Computed values

| Formula | Space group | Case | Theory | Lithium interstitial migration energy along the most favorable pathway (HSE06) [eV] |
|---|---|---|---|---|
| HfTaO3N | P21 | ion: Li, by: interstitial, directions: 1 | HSE06 (on a learned potential's structures, which DFT didn't relax again where its forces were small, with any size correction from that potential's own relaxations, and in HSE06's lattice) | 1.22 |